Simulation summary

## beta-W-type Nb3In (321)
r2SCAN results
surface energy per unit area: 2.06 J/m²

## Nd2TiVO6 in C2/m, (11-1) surface
r2SCAN results
remark: may be polar
surface energy per unit area: 1.54 J/m²

## WRe3 (112) in P4_2/mmc, #131
r2SCAN results
surface energy per unit area: 3.30 J/m²

## InGe2As (114) in I-42d, #122
r2SCAN+rVV10 results
surface energy per unit area: 0.77 J/m²

## NaMn3AlO8 in P21, (101) surface
r2SCAN results
surface energy per unit area: 0.93 J/m²

## Co3CuBeSi3 (02-21) in R3, #146, no spin
r2SCAN results
surface energy per unit area: 2.20 J/m²

## TiMnRu2 in Fm-3m, (111) surface
r2SCAN results
surface energy per unit area: 2.82 J/m²

## Y2CrNiSi4 (105) in Pmmn, #59
r2SCAN results
surface energy per unit area: 1.43 J/m²